Calculated properties

MgPdAu₆ [I4/mmm, no. 139] by PET-OMAD-S (machine-learned potential) → lowest zone-center optical phonon frequency (negative if imaginary) 56.94 cm^-1
Sr₂Ta₂O₇ [C2/m, no. 12] by PBEsol → lowest zone-center optical phonon frequency (negative if imaginary) 73.31 cm^-1
Y₂CuSe [Cmcm, no. 63] by PBEsol → lowest zone-center optical phonon frequency (negative if imaginary) 49.36 cm^-1
Ba2SrSb2 [P-3m1] by SevenNet-0 (machine-learned potential) → lowest zone-center optical phonon frequency (negative if imaginary) 45.80 cm^-1